r2SCAN meta-GGA gives the La–vacancy complex (La(Hf)–Va(O)) in zircon-type HfSiO4 a (+/−) defect level above the top of the valence band of 2.83 eV, a (−/2−) defect level above the top of the valence band of 5.66 eV and a (2−/3−) defect level above the top of the valence band of 6.32 eV.

r2SCAN+U predicts that the (010) surface plane of monoclinic tantalum vanadium oxide (TaVO4) (space group No. 13) (top layer 2 O, then V, from the bulk band edges) has an E_vac − E_VBM of 5.66 eV.